Calculated properties

When Pnma platinum silicide (101) on Pnma bismuth trifluoride (101) is calculated with r2SCAN+rVV10 (remark: this method failed a lab check: work of separation), the work of separation W_sep is 0.72 J/m2.
When Pm-3m YMg(110) on Pmc21 AlGaN2(100) [wurtzite (11-20)] is calculated with r2SCAN+rVV10 (remark: this method failed a lab check: work of separation), the work of separation W_sep is 2.46 J/m2.
We ran r2SCAN+rVV10 on I-42d silica(001) on P63mc aluminum nitride (10-10) and found that its work of separation W_sep is 1.87 J/m2, its minimum distance across the interface d_min is 1.71 Å and its interface dipole is 2.02 eV.
We ran r2SCAN+rVV10 on indium(101) on a diamond-structured carbon(110) substrate (remark: this method failed its lab check) and found that its work of separation W_sep is 2.54 J/m2, its metal–substrate work of adhesion W_a (not exceeding 2σ_metal) is 1.03 J/m2 and its equilibrium contact angle is 0 °. Measurements on In on C (graphite) find a work of adhesion of 0.105 J/m² (liquid metal, contact angle).
When Pm-3m TiIr3(110) on P42/mnm tin dioxide (110) is calculated with r2SCAN+rVV10 (remark: this method failed a lab check: work of separation), the work of separation W_sep is 2.13 J/m2.
When P42/mnm iridium oxide (100) on R-3m PtCoO2(01-12) is calculated with r2SCAN+rVV10, the work of separation W_sep is 2.04 J/m2, the minimum distance across the interface d_min is 1.83 Å and the work function difference (IrO2 minus PtCoO2) is 1.32 eV.
When P4/nmm zirconium silicon sulfide (001) on Pbcn calcium metaniobate (010) is calculated with r2SCAN+rVV10 (remark: this method failed a lab check: work of separation), the work of separation W_sep is 1.27 J/m2.
When Pnma Ca3AsN(110) on P-3m1 lanthanum oxide (0001) is calculated with r2SCAN+rVV10, the work of separation W_sep is 0.83 J/m2, the minimum distance across the interface d_min is 2.27 Å and the interface dipole is -0.28 eV.
When Fd-3m cobalt(II,III) oxide (100) on Immm K2PtS2(011) is calculated with r2SCAN+rVV10, the work of separation W_sep is 1.40 J/m2, the minimum distance across the interface d_min is 2.29 Å and the interface dipole is 2.47 eV.
We ran r2SCAN+rVV10 on P63/mmc molybdenum diselenide (0001) on R-3m copper gallium oxide (11-20) and found that its work of separation W_sep is 0.49 J/m2, its minimum distance across the interface d_min is 2.84 Å and its interface dipole is -0.12 eV.
When C2/m arsenic telluride (001) on I4/mmm barium peroxide (001) is calculated with r2SCAN+rVV10, the work of separation W_sep is 0.34 J/m2, the minimum distance across the interface d_min is 3.00 Å and the interface dipole is 0.34 eV.
When Pbcn dimolybdenum carbide (010) on Pm-3m TbMg(111) is calculated with r2SCAN+rVV10, the work of separation W_sep is 4.00 J/m2, the minimum distance across the interface d_min is 2.20 Å and the work function difference (Mo2C minus TbMg) is 1.44 eV.